Crystal & Space group & Case & Theory & Remark & Result \\
\hline
monoclinic HfO$_{2}$ & - & Cu interstitial, most stable geometry for each charge state & DD-r²SCAN & not checked against measurements & (+2/+1) thermodynamic transition level above the valence band edge 3.05 eV; pressure coefficient of the (+2/+1) charge transition level with respect to the valence band edge -5 meV/GPa; pressure derivative of the (+2/+1) level depth below the conduction-band minimum 12 meV/GPa \\
4H-CSi & - & substitutional Ba on the C site, at the 2b Wyckoff position with 4 Si nearest neighbours, average distance 1.88 Å & r²SCAN with HSE06 band edges & an unsure finite-size correction; the host's gap may be too narrow & (+3/+2) thermodynamic transition level above the valence band edge 1.06 eV; (+3/+2) thermodynamic transition level below the conduction band edge 2.08 eV \\
beta-Si3N4 & P63/m & P on Si's site next to interstitial H, net spin 1 μB at charge +1 and 0 μB at charge 0 & HISS & it has rearranged away from the named sites; one charge is never the lowest (negative U); this method missed its lab check & (+1/0) thermodynamic transition level above the valence band edge 1.81 eV; (+1/0) thermodynamic transition level below the conduction band edge 4.82 eV \\